First-principles data

Crystal; Space group; Case; Theory; Remark; Common logarithm of the equilibrium I-to-host atom ratio in solid solution at 100 °C; Common logarithm of the equilibrium I-to-host atom ratio in solid solution at 400 °C; Common logarithm of the equilibrium I-to-host atom ratio in solid solution at 800 °C
Pt; Fm-3m; I interstitial defect (I_i), P_HI = P_H2 = 1 bar, solid solution only, compounds not considered; RPBE on rescaled r²SCAN geometries; "not checked against measurements; run without spin, though r2SCAN would give the crystal moments; the small cell strains the interstitial, raising its energy"; -102.0; -58.7; -38.5